Computed values

At the HSE level, OH on S's site in free-standing monolayer SnS (puckered) (remark: the defect holds the carrier little better than the perfect sheet does; an unsure charge correction; such values missed their lab check) shows an E(1-/2-) - E_VBM of 2.64 eV, an E_CBM - E(1-/2-) of -0.41 eV and a (-1/-2) charge transition level relative to the vacuum level of -2.57 eV. At the r²SCAN+rVV10 level, the ligand transfer F* + Al(CH3)2(OCH3) → OCH3* + AlF(CH3)2, which hands OCH3 to a top Zr atom (originally bonded to 6 F) on β-ZrF4 (100) surface (1.54 nm² supercell) (remark: this method missed its lab check on barriers; a higher saddle may lie on the way; a lower path may exist; a more strongly bound state lies off this path) shows a maximum energy climb along the path through desorption, from any state to a later one of 1.89 eV. At the r²SCAN+rVV10 level, the band of the antisymmetric C-H stretch of CH3 bonded to Si (6 modes per cell) at the reacting site after the step O-H* + SiMe3(NMe2) → O-SiMe3* + HNMe2 on GaAs(110), with one OH on each top Ga and one H on each top As (1.4 nm² cell) (remark: the product may have lower forms) shows an ω_harm (intensity-weighted mean) of 3084 1/cm, an anharmonic frequency (Morse estimate) of 2956 1/cm and a harmonic frequency with H replaced by D of 2281 1/cm. At the r²SCAN+rVV10//rev-vdW-DF2 level, the NH* + O* → OH* + N* step on the Si/Ti-terminated (0001) facet of Ti5Si3 (remark: not checked against measurements; run without spin, with rev-vdW-DF2's change with spin added; the program warned about an electronic state; an adsorbed atom has sunk below the surface) shows a ΔE of reaction with adsorbates at infinite separation of -0.33 eV.